DFT results

With LAK on r²SCAN geometries, we obtain for an O atom (bonded to 1 In, 1 Ga and 1 Zn at 1.82 to 2.18 Å) in InGaZnO4 (amorphous, low density, 5.53 g/cm³) (defect-free quenched configuration #8) (remark: such values missed their lab check; a learned potential made the glass) a ¹⁷O NMR quadrupolar coupling parameter C_Q of 4.15 MHz.